Simulation summary

With the study of adsorption in HSE06+D4 (starting from r²SCAN+rVV10's structures), we obtain for the (110) chalcopyrite CdSiAs₂ surface a ΔE_O* (HSE06+D4) of 0.13 eV, a ΔE_S* (HSE06+D4) of -0.38 eV and an E_ads(O) − E_ads(S) (HSE06+D4) of 0.507 eV. With the study of adsorption in HSE06+D4 (starting from r²SCAN+rVV10's structures), we obtain for the (0001) SnInTe surface [R3̄m] a ΔE_O* (HSE06+D4) of 2.14 eV, a ΔE_S* (HSE06+D4) of 0.99 eV and an E_ads(O) − E_ads(S) (HSE06+D4) of 1.147 eV. With the study of adsorption in HSE06+D4 (starting from r²SCAN's structures), we obtain for the (100) orthorhombic ZnGeN₂ surface a ΔE_O* (HSE06+D4) of 2.19 eV, a ΔE_S* (HSE06+D4) of -0.41 eV and an E_ads(O) − E_ads(S) (HSE06+D4) of 2.597 eV. With the study of adsorption in HSE06+D4 (starting from r²SCAN's structures), we obtain for the (211) surface of YWB4 [Pbam] a ΔE_O* (HSE06+D4) of -2.38 eV, a ΔE_S* (HSE06+D4) of -3.01 eV and an E_ads(O) − E_ads(S) (HSE06+D4) of 0.632 eV. With the study of adsorption in HSE06+D4 (starting from r²SCAN+rVV10's structures), we obtain for the (102) Cd₂TeSe surface [I4̄2d] a ΔE_O* (HSE06+D4) of 2.32 eV, a ΔE_S* (HSE06+D4) of 0.59 eV and an E_ads(O) − E_ads(S) (HSE06+D4) of 1.733 eV. Calculations on the (100) monoclinic ZnP₂ surface with the study of adsorption in HSE06+D4 (starting from r²SCAN's structures) yield a ΔE_O* (HSE06+D4) of 0.25 eV, a ΔE_S* (HSE06+D4) of -0.40 eV and an E_ads(O) − E_ads(S) (HSE06+D4) of 0.659 eV. With the study of adsorption in HSE06+D4 (starting from r²SCAN's structures), we obtain for the (001) surface of Y2B4C [Pbam] a ΔE_O* (HSE06+D4) of -3.192 eV. Calculations on the (100) surface of Ga [Cmce] with the study of adsorption in HSE06+D4 (starting from r²SCAN's structures) yield a ΔE_O* (HSE06+D4) of 0.33 eV.